hydroxylated monoclinic ZrO₂(1̄11) surface (4.5 bridging OH/nm²), Zr atom (in C4H13N2OZr; bonded to 2 N and O, and to 2 O of the surface) of the adsorbed product of the step O-Zr(NMe2)3* + H2O → O-Zr(NMe2)2(OH)* + HNMe2 (earlier: Zr(NMe2)4 binds at O-H and loses NMe2 as HNMe2), adsorption density 0.75 nm⁻²
functional: HSE06 ΔSCF on r2SCAN+rVV10 geometries
remark: its lab check passed, but had no case like this; the product may have lower forms; less sure for a transition metal in a compound
core-level Zr 3d5/2 binding-energy shift (relative to the substrate's own line): -0.56 eV